Simulation summary

According to r²SCAN, Mg2AgGa3 (Pmm2) has a net moment of 0.00 μB/atom.

According to r²SCAN, palmierite-type Nb2Ba3O8 has a net moment of 0.00 μB/atom.

At the r²SCAN level, BeHg4Se5 (I-4) shows a net moment of 0.00 μB/atom.

At the r²SCAN+rVV10 level, silicon monoselenide (SiSe) (Pnma) shows a net moment of 0.00 μB/atom.